{"formula": "Mg₂NiAg", "sg": "Fm3̄m, No. 225", "xc": "r2SCAN", "cell volume per atom [Å³/atom]": 15.8}